First-principles data

Formula, Symmetry, Theory, Result
MgCo₂Al₃, P4/mmm, DFT (r2SCAN), Im ε_inter at ħω = 3 eV 13; Im ε_inter at ħω = 5 eV 8.1
Y3BiSb2, Immm, r2SCAN+rVV10, Im ε_inter at ħω = 3 eV 11; Im ε_inter at ħω = 5 eV 9.7
Y₅MgGa₄, P4/mmm, DFT (r2SCAN), Im ε_inter at ħω = 0.5 eV 17; Im ε_inter at ħω = 0.75 eV 18; Im ε_inter at ħω = 1 eV 30; Im ε_inter at ħω = 1.25 eV 46; Im ε_inter at ħω = 1.5 eV 39; Im ε_inter at ħω = 2 eV 28
Zr₂Ta₃Fe, P6₃/mmc, DFT (r2SCAN), Im ε_inter at ħω = 0.5 eV 77; Im ε_inter at ħω = 0.75 eV 59; Im ε_inter at ħω = 1 eV 49; Im ε_inter at ħω = 1.25 eV 45; Im ε_inter at ħω = 1.5 eV 36; Im ε_inter at ħω = 2 eV 26